Calculated properties

[RPA@PBEsol//r2SCAN+rVV10] initially unpassivated, dimerized germanium (100) in the buckled p(2×2) structure, after adsorbing 1.6 hydrogen atoms per nm², reaction 1/2 H2(g) → H(surface), 1.28 nm² cell (remark: r2SCAN+rVV10 missed its lab check on metals): ΔE_r averaged over coverage from 0 to this value = -0.51 eV
[r2SCAN+rVV10] bare Cu(111) following nitrogen adsorption, 6.1 × 10¹⁴ cm⁻² N added, reaction N(g) → N(surface), 0.66 nm² cell (remark: this method missed its lab check; a rebuilt layer, which a real surface needn't reach): ΔE_r averaged over coverage from 0 to this value = -3.78 eV
[r2SCAN+rVV10] initially bare Si(100), with buckled dimers (p(2×2)), after adsorbing 3.4 Cl per nm², reaction Cl(g) → Cl(surface), 1.18 nm² cell (remark: this method missed its lab check on metals): ΔE_r averaged over coverage from 0 to this value = -4.14 eV
[RPBE//r2SCAN+rVV10] rearranged form of fluorinated β-Ga2O3(010), with terminal F and bridging F, after replacing 1.5 O per nm² by 2 F each, reaction O(surface) + 2 HF(g) → 2 F(surface) + H2O(g), 1.37 nm² cell (remark: not checked against measurements): ΔE_r averaged over coverage from 0 to this value = -0.54 eV, mean ΔE_rxn from 0.7 nm⁻² up to this coverage = -0.94 eV